Simulation summary

compound, symmetry, case, theory, remark, result
LaPd, Cmcm, "averaged over orientations, single crystal with fully diffuse surfaces", r2SCAN+SOC + a Boltzmann size-effect model, not checked against measurements; its bulk resistivity comes from a calculation that missed its lab check, electrical resistivity as a 5 nm thin film at 295 K 37.5 μΩ cm; electrical resistivity as a 10 nm thin film at 295 K 30.7 μΩ cm; electrical resistivity as a 20 nm thin film at 295 K 27.3 μΩ cm; electrical resistivity as a 50 nm thin film at 295 K 25.4 μΩ cm
CaNi2Si2, I4/mmm, "(100) top surface, current along [010], single crystal with fully diffuse surfaces", r2SCAN + a Boltzmann size-effect model, not checked against measurements; its bulk resistivity comes from a calculation that missed its lab check, electrical resistivity as a 5 nm thin film at 295 K 23.4 μΩ cm; electrical resistivity as a 10 nm thin film at 295 K 18.4 μΩ cm; electrical resistivity as a 20 nm thin film at 295 K 15.8 μΩ cm
A15 Mo3Sn, No. 223, "(001)-oriented single crystal, current in the (001) plane at 90° to [100], completely diffuse boundary scattering at the surfaces", r2SCAN + a Boltzmann size-effect model, not checked against measurements; its bulk resistivity comes from a calculation that missed its lab check, electrical resistivity as a 5 nm thin film at 295 K 27.7 μΩ cm; electrical resistivity as a 10 nm thin film at 295 K 22.5 μΩ cm; electrical resistivity as a 20 nm thin film at 295 K 19.9 μΩ cm
Pt2CuIn, P4/mmm, "averaged over orientations, single crystal with fully diffuse surfaces", RPBE + a Boltzmann size-effect model, not checked against measurements; its bulk resistivity comes from a calculation that missed its lab check, electrical resistivity as a 5 nm thin film at 295 K 24.9 μΩ cm; electrical resistivity as a 10 nm thin film at 295 K 17.7 μΩ cm; electrical resistivity as a 20 nm thin film at 295 K 13.6 μΩ cm; electrical resistivity as a 50 nm thin film at 295 K 11.0 μΩ cm
Cu2As, No. 129, "(100)-oriented single crystal, current in the (100) plane at 90° to [010], completely diffuse boundary scattering at the surfaces", r2SCAN + a Boltzmann size-effect model, not checked against measurements; its bulk resistivity comes from a calculation that missed its lab check, electrical resistivity as a 5 nm thin film at 295 K 32.8 μΩ cm; electrical resistivity as a 10 nm thin film at 295 K 25.1 μΩ cm; electrical resistivity as a 20 nm thin film at 295 K 21.1 μΩ cm
o-ScRuSi, -, "(001)-oriented single crystal, current in the (001) plane at 90° to [010], completely diffuse boundary scattering at the surfaces", r2SCAN + a Boltzmann size-effect model, not checked against measurements; its bulk resistivity comes from a calculation that missed its lab check, electrical resistivity as a 5 nm thin film at 295 K 153 μΩ cm; electrical resistivity as a 10 nm thin film at 295 K 142 μΩ cm; electrical resistivity as a 20 nm thin film at 295 K 137 μΩ cm
NaTl-type LiZn, Fd-3m, "averaged over orientations, single crystal with fully diffuse surfaces", RPBE + a Boltzmann size-effect model, not checked against measurements; its bulk resistivity comes from a calculation that missed its lab check, electrical resistivity as a 5 nm thin film at 295 K 17.3 μΩ cm; electrical resistivity as a 10 nm thin film at 295 K 13.1 μΩ cm; electrical resistivity as a 20 nm thin film at 295 K 10.9 μΩ cm; electrical resistivity as a 50 nm thin film at 295 K 9.62 μΩ cm
beta-brass (CuZn), -, "(111)-oriented single crystal, current in the (111) plane at 90° to [10-1], completely diffuse boundary scattering at the surfaces", r2SCAN + a Boltzmann size-effect model, not checked against measurements; its bulk resistivity comes from a calculation that missed its lab check, electrical resistivity as a 5 nm thin film at 295 K 12.0 μΩ cm; electrical resistivity as a 10 nm thin film at 295 K 7.98 μΩ cm; electrical resistivity as a 20 nm thin film at 295 K 5.84 μΩ cm
NiAs-type RhTe, -, "no grain boundaries, completely diffuse surface scattering, orientation average", RPBE + a Boltzmann size-effect model, not checked against measurements; its bulk resistivity comes from a calculation that missed its lab check, electrical resistivity as a 5 nm thin film at 295 K 35.8 μΩ cm; electrical resistivity as a 10 nm thin film at 295 K 30.5 μΩ cm; electrical resistivity as a 20 nm thin film at 295 K 28.0 μΩ cm; electrical resistivity as a 50 nm thin film at 295 K 26.6 μΩ cm
Cu3Al, No. 59, "upper face (001), I along [100], single grain, diffuse surfaces (p = 0), lattice parameters with a less than b", r2SCAN + a Boltzmann size-effect model, not checked against measurements; its bulk resistivity comes from a calculation that missed its lab check, electrical resistivity as a 5 nm thin film at 295 K 9.20 μΩ cm; electrical resistivity as a 10 nm thin film at 295 K 6.64 μΩ cm; electrical resistivity as a 20 nm thin film at 295 K 5.13 μΩ cm
Al2Y, No. 227, "(001) surface orientation, [110] transport direction, no grain boundaries, purely diffuse surface scattering", r2SCAN + a Boltzmann size-effect model, not checked against measurements; its bulk resistivity comes from a calculation that missed its lab check, electrical resistivity as a 5 nm thin film at 295 K 45.3 μΩ cm; electrical resistivity as a 10 nm thin film at 295 K 37.2 μΩ cm; electrical resistivity as a 20 nm thin film at 295 K 32.6 μΩ cm
L12 Al3Lu, Pm-3m, "(001) top surface, current in that plane and perpendicular to [100], single crystal with fully diffuse surfaces", r2SCAN + a Boltzmann size-effect model, not checked against measurements; its bulk resistivity comes from a calculation that missed its lab check, electrical resistivity as a 5 nm thin film at 295 K 18.6 μΩ cm; electrical resistivity as a 10 nm thin film at 295 K 13.4 μΩ cm; electrical resistivity as a 20 nm thin film at 295 K 10.2 μΩ cm
C40 VSi2, No. 180, "(10-11)-oriented single crystal, current in the (10-11) plane at 90° to [-12-10], completely diffuse boundary scattering at the surfaces", r2SCAN + a Boltzmann size-effect model, not checked against measurements; its bulk resistivity comes from a calculation that missed its lab check, electrical resistivity as a 5 nm thin film at 295 K 69.6 μΩ cm; electrical resistivity as a 10 nm thin film at 295 K 56.0 μΩ cm; electrical resistivity as a 20 nm thin film at 295 K 49.3 μΩ cm
MoPt, No. 51, "(111) surface orientation, [1-10] transport direction, no grain boundaries, purely diffuse surface scattering", r2SCAN + a Boltzmann size-effect model, not checked against measurements; its bulk resistivity comes from a calculation that missed its lab check, electrical resistivity as a 5 nm thin film at 295 K 26.1 μΩ cm; electrical resistivity as a 10 nm thin film at 295 K 20.6 μΩ cm; electrical resistivity as a 20 nm thin film at 295 K 17.8 μΩ cm
beta-MoB, Cmcm, "averaged over orientations, single crystal with fully diffuse surfaces", r2SCAN + a Boltzmann size-effect model, not checked against measurements; its bulk resistivity comes from a calculation that missed its lab check, electrical resistivity as a 5 nm thin film at 295 K 20.6 μΩ cm; electrical resistivity as a 10 nm thin film at 295 K 16.7 μΩ cm; electrical resistivity as a 20 nm thin film at 295 K 14.8 μΩ cm; electrical resistivity as a 50 nm thin film at 295 K 13.6 μΩ cm
ScCu2, No. 139, "no grain boundaries, completely diffuse surface scattering, orientation average", r2SCAN + a Boltzmann size-effect model, not checked against measurements; its bulk resistivity comes from a calculation that missed its lab check, electrical resistivity as a 5 nm thin film at 295 K 26.6 μΩ cm; electrical resistivity as a 10 nm thin film at 295 K 19.9 μΩ cm; electrical resistivity as a 20 nm thin film at 295 K 16.2 μΩ cm; electrical resistivity as a 50 nm thin film at 295 K 14.0 μΩ cm
tetragonal SnP, -, "no grain boundaries, completely diffuse surface scattering, orientation average", r2SCAN+SOC + a Boltzmann size-effect model, not checked against measurements; its bulk resistivity comes from a calculation that missed its lab check, electrical resistivity as a 5 nm thin film at 295 K 55.0 μΩ cm; electrical resistivity as a 10 nm thin film at 295 K 38.7 μΩ cm; electrical resistivity as a 20 nm thin film at 295 K 29.9 μΩ cm; electrical resistivity as a 50 nm thin film at 295 K 24.4 μΩ cm
Sm-type Li, -, "no grain boundaries, completely diffuse surface scattering, orientation average", r2SCAN + a Boltzmann size-effect model, -, electrical resistivity as a 5 nm thin film at 295 K 18.5 μΩ cm; electrical resistivity as a 10 nm thin film at 295 K 13.9 μΩ cm; electrical resistivity as a 20 nm thin film at 295 K 11.5 μΩ cm; electrical resistivity as a 50 nm thin film at 295 K 10.0 μΩ cm
D022 Al3Ti, -, "Al3Ti-type (D0_22) monocrystal with (110) top facet, current flow in the plane of that facet and normal to [1-11], zero surface specularity", r2SCAN + a Boltzmann size-effect model, not checked against measurements; its bulk resistivity comes from a calculation that missed its lab check, electrical resistivity as a 5 nm thin film at 295 K 16.6 μΩ cm; electrical resistivity as a 10 nm thin film at 295 K 13.2 μΩ cm; electrical resistivity as a 20 nm thin film at 295 K 11.4 μΩ cm
L12 Mg3In, Pm-3m, "(110) top surface, current in that plane and perpendicular to [001], single crystal with fully diffuse surfaces", r2SCAN + a Boltzmann size-effect model, not checked against measurements; its bulk resistivity comes from a calculation that missed its lab check, electrical resistivity as a 5 nm thin film at 295 K 15.1 μΩ cm; electrical resistivity as a 10 nm thin film at 295 K 11.0 μΩ cm; electrical resistivity as a 20 nm thin film at 295 K 8.56 μΩ cm
LaPt, No. 63, "no grain boundaries, completely diffuse surface scattering, orientation average", r2SCAN+SOC + a Boltzmann size-effect model, not checked against measurements; its bulk resistivity comes from a calculation that missed its lab check, electrical resistivity as a 5 nm thin film at 295 K 38.0 μΩ cm; electrical resistivity as a 10 nm thin film at 295 K 30.6 μΩ cm; electrical resistivity as a 20 nm thin film at 295 K 26.9 μΩ cm; electrical resistivity as a 50 nm thin film at 295 K 24.8 μΩ cm
SrAg5, P6/mmm, "averaged over orientations, single crystal with fully diffuse surfaces", RPBE + a Boltzmann size-effect model, not checked against measurements; its bulk resistivity comes from a calculation that missed its lab check, electrical resistivity as a 5 nm thin film at 295 K 22.3 μΩ cm; electrical resistivity as a 10 nm thin film at 295 K 16.0 μΩ cm; electrical resistivity as a 20 nm thin film at 295 K 12.6 μΩ cm; electrical resistivity as a 50 nm thin film at 295 K 10.5 μΩ cm
Ti2PbC, P63/mmc, "(10-10) top surface, current in that plane and perpendicular to [-12-10], single crystal with fully diffuse surfaces", r2SCAN + a Boltzmann size-effect model, not checked against measurements; its bulk resistivity comes from a calculation that missed its lab check, electrical resistivity as a 5 nm thin film at 295 K 86.6 μΩ cm; electrical resistivity as a 10 nm thin film at 295 K 72.8 μΩ cm; electrical resistivity as a 20 nm thin film at 295 K 64.9 μΩ cm
D022 Al3Ta, I4/mmm, "(100) top surface, current in that plane and perpendicular to [010], single crystal with fully diffuse surfaces, D022 structure", r2SCAN + a Boltzmann size-effect model, not checked against measurements; its bulk resistivity comes from a calculation that missed its lab check, electrical resistivity as a 5 nm thin film at 295 K 66.8 μΩ cm; electrical resistivity as a 10 nm thin film at 295 K 48.8 μΩ cm; electrical resistivity as a 20 nm thin film at 295 K 38.0 μΩ cm
hexagonal NbB2, -, "(10-11)-oriented single crystal, current in the (10-11) plane at 90° to [-12-10], completely diffuse boundary scattering at the surfaces", r2SCAN + a Boltzmann size-effect model, not checked against measurements; its bulk resistivity comes from a calculation that missed its lab check, electrical resistivity as a 5 nm thin film at 295 K 15.1 μΩ cm; electrical resistivity as a 10 nm thin film at 295 K 12.4 μΩ cm; electrical resistivity as a 20 nm thin film at 295 K 11.0 μΩ cm
L12 HfIr3, -, "(001) surface orientation, [100] transport direction, no grain boundaries, purely diffuse surface scattering", r2SCAN + a Boltzmann size-effect model, not checked against measurements; its bulk resistivity comes from a calculation that missed its lab check, electrical resistivity as a 5 nm thin film at 295 K 19.8 μΩ cm; electrical resistivity as a 10 nm thin film at 295 K 15.3 μΩ cm; electrical resistivity as a 20 nm thin film at 295 K 12.9 μΩ cm
gamma-MoNi3, -, "upper face (110), I along [001], single grain, diffuse surfaces (p = 0), lattice parameters with a less than b", r2SCAN + a Boltzmann size-effect model, not checked against measurements; its bulk resistivity comes from a calculation that missed its lab check, electrical resistivity as a 5 nm thin film at 295 K 100 μΩ cm; electrical resistivity as a 10 nm thin film at 295 K 77.7 μΩ cm; electrical resistivity as a 20 nm thin film at 295 K 66.9 μΩ cm
Heusler LiRhGa2, -, "(001) surface orientation, [110] transport direction, no grain boundaries, purely diffuse surface scattering", r2SCAN + a Boltzmann size-effect model, not checked against measurements; its bulk resistivity comes from a calculation that missed its lab check, electrical resistivity as a 5 nm thin film at 295 K 25.8 μΩ cm; electrical resistivity as a 10 nm thin film at 295 K 21.0 μΩ cm; electrical resistivity as a 20 nm thin film at 295 K 18.6 μΩ cm
LuOs2Si2, No. 139, "no grain boundaries, completely diffuse surface scattering, orientation average", RPBE + a Boltzmann size-effect model, not checked against measurements; its bulk resistivity comes from a calculation that missed its lab check, electrical resistivity as a 5 nm thin film at 295 K 32.1 μΩ cm; electrical resistivity as a 10 nm thin film at 295 K 26.0 μΩ cm; electrical resistivity as a 20 nm thin film at 295 K 22.9 μΩ cm; electrical resistivity as a 50 nm thin film at 295 K 21.2 μΩ cm
Al3Ir, P63/mmc, "(11-20) top surface, current along [1-100], single crystal with fully diffuse surfaces", r2SCAN + a Boltzmann size-effect model, not checked against measurements; its bulk resistivity comes from a calculation that missed its lab check; the lattice has imaginary phonons at 295 K in one or more functionals, electrical resistivity as a 5 nm thin film at 295 K 63.8 μΩ cm; electrical resistivity as a 10 nm thin film at 295 K 46.0 μΩ cm; electrical resistivity as a 20 nm thin film at 295 K 35.5 μΩ cm
TaPd2, Immm, "(011) top surface, current along [100], single crystal with fully diffuse surfaces", r2SCAN + a Boltzmann size-effect model, not checked against measurements; its bulk resistivity comes from a calculation that missed its lab check, electrical resistivity as a 5 nm thin film at 295 K 22.5 μΩ cm; electrical resistivity as a 10 nm thin film at 295 K 17.6 μΩ cm; electrical resistivity as a 20 nm thin film at 295 K 15.1 μΩ cm
tetragonal W5Si3, -, "no grain boundaries, completely diffuse surface scattering, orientation average", r2SCAN+SOC + a Boltzmann size-effect model, not checked against measurements; its bulk resistivity comes from a calculation that missed its lab check, electrical resistivity as a 5 nm thin film at 295 K 79.2 μΩ cm; electrical resistivity as a 10 nm thin film at 295 K 70.4 μΩ cm; electrical resistivity as a 20 nm thin film at 295 K 66.3 μΩ cm; electrical resistivity as a 50 nm thin film at 295 K 64.0 μΩ cm